Calculated properties

formula; symmetry; case; method; remark; result
Cr/h-BN free-standing monolayer with a pentagon-heptagon grain boundary, tilt angle 21.8°, homoelemental B-B bonds (one Cr atom); -; where it lands from above; r²SCAN+rVV10; -; "Bader charge of Cr 0.28 e; μ_Cr (Hirshfeld) 5.36 μ_B; total magnetic moment 6 μ_B; nearest-neighbour Cr–B distance 2.48 Å"
reaction of adsorbed BCl with adsorbed H to form adsorbed HCl and adsorbed B on molybdenum (110); -; -; RPBE//rev-vdW-DF2; "probably too high; only an estimate, as no saddle converged; the top lies below the separated reactants or products"; energy barrier measured from the isolated adsorbed reactants 1.72 eV
Al adatom on free-standing 1L 1H-MoS2 with a MoS6 nanopore (one Mo and all six S bonded to it absent); -; -; r²SCAN+rVV10; "not checked against measurements; the empty opening is metastable; the atom falls into the opening, which then holds it; leaving the opening costs more"; penetration barrier through the sheet from the landing site 0.00 eV
intermediate of the gas-phase ligand exchange Ir(MeCp)(cod) + AlH3 → IrH(cod) + AlH2(MeCp); -; "singlet, with both the old and the new bonds; cod: 1,5-cyclooctadiene"; ωB97X-D3(BJ); -; "Al–C separation for the bond created by the reaction 1.98 Å; Al-C MBO (bond formed on reaction) 1.18"
Nb on Ag(111) in pseudomorphic registry; -; -; DFT-PBEsol; the same calculation in r2SCAN+rVV10 missed its lab check on wetting; "energy cost per film atom of growing monolayer 1 from strain-free bulk metal (negative when wetting is favoured) 1.12 eV; energy cost per atom of growing monolayer 2 from strain-free bulk metal -0.06 eV; energy cost per atom of growing monolayer 3 from strain-free bulk metal 0.14 eV; excess surface energy of the monolayer-covered substrate over the bare substrate, bulk-metal reference 2.51 J m-2; energy change per atom on swapping the first monolayer with the substrate's outermost layer -0.54 eV"
a-InZnO (In:Zn = 1:3); -; "O atom (bonded to 1 In and 2 Zn; 1.83 Å from the defect) at interstitial H (charge +1; as a hydroxyl; nearest metals Zn at 2.3 Å, In at 2.7 Å, Zn at 2.7 Å, Zn at 2.8 Å and In at 2.8 Å)"; LAK on r²SCAN geometries; "such values missed their lab check; a learned potential made the glass"; ¹⁷O quadrupole coupling constant (C_Q) 3.49 MHz
the gas-phase reaction [Ga(vinyl)3]2 → 2 Ga(vinyl)3; -; -; a collision-limit estimate on PBE0-D3(BJ); "not checked against measurements; the dimer is a loose pair"; "log10 of the upper limit to the high-pressure-limit rate constant (s⁻¹) at 200 °C 11.7; log10 of the upper limit to the high-pressure-limit rate constant (s⁻¹) at 300 °C 13.0"
monoclinic P21/c Hf0.75Zr0.25O2 with uncompensated V_O on 6.25% of the O sites; -; stress-free, one quasi-random Hf24Zr8O60 cell; DFT-HSE06; not checked against measurements; "pseudocubic short-axis length 5.116 Å; median of the three pseudocubic lattice parameters 5.184 Å; longest edge of the pseudocubic cell 5.275 Å"
the gas-phase dissociative electron attachment e⁻ + ZnMe(SiH3) → ZnMe⁻ + SiH3; -; -; ωB97M-V//ωB97X-D3(BJ); not checked against measurements; thermochemical threshold E_th(0 K) 2.22 eV
low-density non-crystalline InGaZnO4 (mass density 5.24 g/cm³); -; "Ga atom (with a share of the trapped electrons; neighbours O at 1.84, 1.87 and 1.99 Å; nearest metal Ga at 2.57 Å; 1.45 Å from the defect) at an O vacancy (charge 0; the missing O was bonded to 2 Ga and 1 Zn; nearest metals Ga at 1.4 Å, Ga at 1.6 Å, Zn at 2.2 Å, Ga at 3.3 Å and In at 3.3 Å)"; HSE06 on r²SCAN geometries; "such values missed their lab check; a learned potential made the glass"; "NQCC C_Q for Ga-71 21.6 MHz; quadrupole asymmetry parameter η 0.47"
amorphous TiO2 with 4.1 OH per nm²; -; "reaction MoCl5 → MoCl4* + Cl* at a full inhibitor layer of butylphosphonic acid (bound by BuPO3H2 + OH* → PC4H10O3* + H2O; 3.4 per nm²), 1.46 nm² cell, gas at 10 Pa"; transition-state theory on optB88-vdW//r²SCAN+rVV10; "not checked against measurements; a higher saddle may lie on the way; a product has no bond to the surface, and might desorb; a surface atom is drawn up, over an unknown barrier; an unconfirmed saddle; one patch of a glass that a learned potential made; the product can fall back, so it assumes a further step that takes 1 s; with estimated vibrations"; "lg(r_net / s⁻¹) per site, competing pathways excluded, T = 250 °C -7.5; lg(r_net / s⁻¹) per site, competing pathways excluded, T = 400 °C -6.8; lg(r_net / s⁻¹) per site, competing pathways excluded, T = 550 °C -8.0"
dissociation of Al(CH3CH(CH3)O)(C2H5)* into Al(C2H5)* and CH3CH(CH3)O* on Al-terminated Al3Ti(110); -; -; RPBE//rev-vdW-DF2; this method puts whole depositions too far uphill; energy change of the surface reaction, each species adsorbed on its own 0.27 eV
OH-terminated α-cristobalite SiO2(101), 4.9 single SiOH/nm²; -; "reaction O-HfCl3* + NH3 → O-HfCl2(NH2)* + HCl (co-reactant's ligand exchange; following O-H* + HfCl4 → O-HfCl3* + HCl; the grafted Hf is bonded to one O and one OH of the surface), 1.63 nm² cell"; transition-state theory on r²SCAN+rVV10; "this method missed its lab check on barriers; the products lie above the transition state; the saddle may be that of another motion"; "log10(rate/s⁻¹) per free site from the gas at 1 Torr, 300 °C -1.9; log10(rate/s⁻¹) per free site from the gas at 1 Torr, 400 °C -1.0; log₁₀ of the first-order rate constant for reaction from the adsorbed state, in s⁻¹, at 100 °C -9.3; log₁₀ of the first-order rate constant for reaction from the adsorbed state, in s⁻¹, at 200 °C -4.3; log₁₀ of the first-order rate constant for reaction from the adsorbed state, in s⁻¹, at 300 °C -1.0; log₁₀ of the first-order rate constant for reaction from the adsorbed state, in s⁻¹, at 400 °C 1.3"
Co at the Σ11 (332)[1-10] symmetric tilt grain boundary in fcc Cu; -; substituting for Cu, 3.34 solute atoms per nm²; r²SCAN + Landauer transport; "this method missed its lab check on pure metals' clean boundaries; the solute hardly binds there; the solute's site lies off the boundary plane; what a magnetic solute adds depends strongly on the functional; may not be converged"; "added area-specific resistance vs. the undoped boundary 0.098 fΩ m²; areal resistance 0.280 fΩ m²; mean electron reflectance 23.9 %; Landauer conductance per unit area 0.8537 ×10¹⁵ S/m²"
Al-doped polar orthorhombic HfO2 (Pca2₁) with Al on 6.25% of cation sites and charge-compensating vacancies on 1.56% of O sites; -; clamped to the polar phase's (001) plane at +3% biaxial strain, in its own lowest orientation, one quasi-random Hf30Al2O63 cell; DFT-r2SCAN; not checked against measurements; calculated bandgap energy (counting any defect levels) 4.2 eV
reaction cyclo[CH2CH2CHCHCH]* → CpH* + H* on Si/Ti-terminated C54-TiSi2(131) (axes a < b < c); -; -; rev-vdW-DF2; -; "C-H separation at the saddle point for the dissociating bond 1.73 Å; imaginary frequency of the transition state (magnitude, rigid slab) 544 cm⁻¹; Bader charge on the adsorbate in the transition state (net) -1.09 e; zero-point energy correction to the forward activation energy -0.15 eV"
the gas-phase reaction Hf(allyl)(NMe2)3 → Hf(NMe2)3 + allyl; -; -; r²SCAN-D4//PBE0-D3(BJ); not checked against measurements; bond-breaking enthalpy at 298 K 260.8 kJ/mol
gaseous WF2(NH2); -; name: amidodifluorotungsten; ωB97X-D3(BJ); a ground state's spin is unsure; "W–F distance (center to ligand) 1.839 Å; W-N internuclear distance 1.897 Å; fluorine–tungsten–fluorine angle 137 degrees; bond angle ∠(F–W–N) 111 degrees"
the reaction H2* + Cl* → HCl* + H* on Al-terminated γ-TiAl(110); -; -; rev-vdW-DF2; "this method missed its lab check; a lower path, on which other bonds change too, may exist"; energy barrier measured from the isolated adsorbed reactants 1.49 eV
calcium-doped Hf0.5Zr0.5O2, antipolar orthorhombic phase (Pbca), 9.38% of cation sites doped, 4.69% of oxygen sites vacant as compensation; -; stress-free, one quasi-random Zr15Hf14Ca3O61 cell; r²SCAN+rVV10; -; "effective coordination number around O 3.4; average bond length of O 2.141 Å"
the first transition state in the aqueous cleavage of the Si-Si bond of Si(SiH3)2(OH)-SiH3 (a cluster model of silicon) by F⁻; -; "4 further explicit waters, etchant at 1 mol/L, associative path; at this point: Si-F forms"; ωB97M-V/SMD//B3LYP-D4; -; "Wiberg bond order (WBO) of the silicon–silicon bond to the leaving group 0.95; IAO net charge q(Si) of the central atom 0.61 e; IAO charge on the leaving Si 0.38 e; WBI of the forming Si–F bond 0.14"
GaAs; F-43m; in shear on (111) along [11-2], other stresses relaxed; RPBE; the same calculation in r2SCAN missed its lab check; ideal shear strength (ISS) taken as the first peak in true stress 5.26 GPa
4H-SiC; P6_3mc; (H_i + H_i) complex, net spin 1 μB at charge -1 and 0 μB at charge -2; HISS; "one charge is never the lowest (negative U); the pair isn't bound at some charges; such values missed their lab check"; "vertical luminescence energy for conduction-band electron capture, initial defect charge -1 0.94 eV; vertical photoionization energy for electron emission from charge state -2 2.59 eV; vertical emission energy for radiative hole capture at charge state -2 1.09 eV; Franck-Condon photoionization energy for hole release from charge -1 2.74 eV"
the gas-phase dissociation Re(O)Me⁺ → ReMe + O⁺; -; -; ωB97M-V//ωB97X-D3(BJ); "not checked against measurements; includes a large, rough spin-orbit shift; a ground state's spin is unsure"; dissociation energy at 0 K 11.68 eV